[HSE06] (2 0 -1) Ag2In2Se3S surface (C2), Se-terminated, with In, Se and In beneath, from the bulk band edges: conduction band minimum below the vacuum level = 5.0 eV
[r2SCAN] (10-11) palmierite-type Ba3Nb2O8 surface, terminated by half a layer of Ba, with Ba and O beneath, from the bulk band edges: conduction band minimum below the vacuum level = -0.2 eV
[r2SCAN] Y-211 (Y211), (0 0 1)-oriented surface, Ba-terminated, with O beneath, from the bulk band edges: conduction band minimum below the vacuum level = 2.3 eV
[HSE06] MgAs2 (I4122), (110) surface, ending in half a plane of Mg over 2 As, from the bulk band edges: conduction band minimum below the vacuum level = 3.4 eV
[HSE06] (1 0 0) LaY3S6 surface (P21/m), S-terminated, with Y and S beneath, from the bulk band edges: conduction band minimum below the vacuum level = 3.8 eV
[HSE06] (1 1 2) Al2AsP surface (P-4m2), Al2AsP-terminated, with Al2AsP beneath, from the bulk band edges: conduction band minimum below the vacuum level = 4.0 eV
[HSE06] GeAs4Te7 (P-3m1), (0001) surface, ending in Te over As, Te and Ge, from the bulk band edges: conduction band minimum below the vacuum level = 4.2 eV
[HSE06] FeIn(BO3)2 (R-3), (2-1-16) surface, ending in O over B, O, O, O, FeIn and O, from the bulk band edges: conduction band minimum below the vacuum level = 4.1 eV
[r2SCAN] (0001) PdZrF6 surface (R-3), terminated by half a layer of Pd, with 3 F beneath, from the bulk band edges: conduction band minimum below the vacuum level = 5.7 eV
[HSE06] (1 0 0) Ba2Sn surface (Pnma), Ba-terminated, with Ba and 2 Sn beneath, from the bulk band edges: conduction band minimum below the vacuum level = 1.7 eV
[HSE06] Hf(SeO3)2 (P21/c), (001) surface, ending in Se (out of SeO) over O, O (out of SeO) and O, from the bulk band edges: conduction band minimum below the vacuum level = 1.8 eV
[r²SCAN+rVV10] (1 1 0) chalcopyrite InGaAs2 surface, As-terminated, with InGa beneath, from the bulk band edges: conduction band minimum below the vacuum level = 4.6 eV
[r²SCAN+U] NiSn(SO4)2 (C2/m), (100) surface, ending in half a plane of O over O, from the bulk band edges: conduction band minimum below the vacuum level = 4.1 eV
[r2SCAN] (1 0 1) AgPdAuF6 surface (P42nm), AuF-terminated, with F beneath, from the bulk band edges: conduction band minimum below the vacuum level = 6.3 eV
[r2SCAN] (0 0 1) La5Gd3O12 surface (P1), La3GdO6-terminated, with LaO2 and La2O beneath, from the bulk band edges: conduction band minimum below the vacuum level = 0.6 eV
[HSE06] (1 0 -3) Ca4Nb2O9 surface (P21/c), O-terminated, with CaNb2O4 beneath, from the bulk band edges: conduction band minimum below the vacuum level = 1.9 eV
[HSE06] Li2SnSe3 (Cc), (11-1) surface, ending in 2 Se over 2 Li, from the bulk band edges: conduction band minimum below the vacuum level = 4.2 eV
[r2SCAN] zinc sulfate (ZnSO4) (Pnma), (0 1 1)-oriented surface, terminated by half a layer of ZnO2, with O beneath, from the bulk band edges: conduction band minimum below the vacuum level = 3.7 eV
[r2SCAN] (10-11) Sr2CaO3 surface (P-3m1), terminated by half a layer of Sr, with O and Sr beneath, from the bulk band edges: conduction band minimum below the vacuum level = -0.4 eV
[HSE06] (1 0 3) Cu2BeSnSe4 surface (I-4), Se-terminated, with Be beneath, from the bulk band edges: conduction band minimum below the vacuum level = 4.5 eV
[HSE06] (0 0 1) BaV2F12 surface (C2), F-terminated, with F and F beneath, from the bulk band edges: conduction band minimum below the vacuum level = 6.6 eV
[HSE06] (10-11) Rb3Sb2Br9 surface (P-3m1), terminated by half a layer of Br, with RbBr beneath, from the bulk band edges: conduction band minimum below the vacuum level = 3.5 eV
[HSE06] (0 1 0) Ag3PSe4 surface (Pmn21), terminated by 2 Se, with 2 Ag beneath, from the bulk band edges: conduction band minimum below the vacuum level = 4.3 eV
[r²SCAN+U] Ti3V2O9 (C2/c), (20-1) surface, ending in O over Ti, O, O, O, Ti, O, V2O, O, Ti, O, O, O, Ti, O, O and O, from the bulk band edges: conduction band minimum below the vacuum level = 4.4 eV